{"formula": "Sr2Mg6Zn", "sg": "C2/m, no. 12", "xc": "r²SCAN", "plasma frequency [eV]": 4.10, "rms Fermi velocity [×10⁵ m/s]": 5.76, "resistivity times mean free path [×10⁻¹⁶ Ω m²]": 18.0, "lowest plasma frequency [eV]": 3.82, "highest plasma frequency [eV]": 4.31, "resistivity times mean free path along best axis [×10⁻¹⁶ Ω m²]": 16.5}
{"formula": "Eu(OH)2Br", "sg": "P21/m, no. 11", "xc": "r2SCAN+rVV10", "volume [Å³/atom]": 12.9}